With r²SCAN, we obtain for Nb4VCrC2N4 (Cm) (-1.5% biaxial strain in the (100) plane) a cell volume per atom of 10 Å3/atom.

Calculations on Hg2SnGeAs4 (I-4, No. 82) with r²SCAN yield a cell volume per atom of 27 Å3/atom.